Au4Cu [I4/mmm] | HSE06 | calculated band gap 0.00 eV
tetragonal intermetallic LaAg2Ga2 [I4/mmm, #139] | HSE06 | calculated band gap 0.00 eV
tetragonal tin silicide Sn3Si11 [I-4m2, #119] | PBEsol | volume 22.7 Å³ per atom
tetragonal copper cadmium gallium selenide CuCd2GaSe4 [I-4, #82], -3.6% biaxial strain in the (110) plane | HSE06 | volume 24.3 Å³ per atom
monoclinic Cu2In2STe3 [C2, #5] | LDA | formation energy -0.29 eV per atom
hexagonal Hf4AuN2S [P-6m2, #187] | PBEsol | lowest optical phonon at the zone centre (negative if imaginary) 63.58 cm⁻¹ | resistivity from phonons at 300 K (in the basal plane) 31.28 μΩ cm | resistivity from phonons at 300 K (along c) 81.46 μΩ cm | electron-phonon coupling constant λ 0.491 | electrons' mean free path at 300 K 4.896 nm
monoclinic strontium hafnium zirconium oxide Sr2HfZrO6 [Cm, #8] | PBEsol | bulk modulus 118 GPa
tetragonal Fr2WOCl5 [I4mm, #107] | r2SCAN | formation energy -1.82 eV per atom
hexagonal hafnium cobalt phosphide HfCoP [P-62m, #189], on the lattice of NbCoP | LDA | density of states within about 0.2 eV of the Fermi level 0.578 states/eV per atom
rhombohedral RbZn2BO3Cl2 [R32, #155] | PBEsol | bulk modulus 33 GPa
monoclinic BeCd4Se2Te3 [Cm, #8] | r2SCAN+rVV10 | volume 29.3 Å³ per atom
Ta10NbV [C2/m] | PBEsol (remark: without LO-TO splitting) | highest zone-center phonon frequency 201 cm⁻¹
rhombohedral intermetallic Ca2Mg3Al [R-3m, #166] | PET-OMAD-S (machine-learned potential) (remark: without LO-TO splitting) | highest zone-center phonon frequency 302 cm⁻¹
CdCl3 [C2] | HSE06 | formation energy -0.86 eV per atom
tetragonal intermetallic FePt2Ni [P4/mmm, #123], +1% biaxial strain in the (001) plane, other dimensions held | r2SCAN | density of states within about 0.2 eV of the Fermi level 0.584 states/eV per atom | mean Fermi velocity 4.294 10⁵ m/s | spin polarisation near the Fermi level -53.59 % | largest spin moment on one atom 3.517 μB | energy relative to the unstrained cell 4.229 meV/atom | mean in-plane stress, positive in tension 4.890 GPa
KNi2Se2 [I4/mmm] | r2SCAN | density of states within about 0.2 eV of the Fermi level 1.117 states/eV per atom | Drude plasma energy (mean over directions) 3.311 eV | Drude plasma energy (in the basal plane) 3.709 eV | Drude plasma energy (along c) 2.321 eV | resistivity times mean free path, ρλ (mean over directions) 13.17 10⁻¹⁶ Ω m² | resistivity times mean free path, ρλ (in the basal plane) 10.28 10⁻¹⁶ Ω m²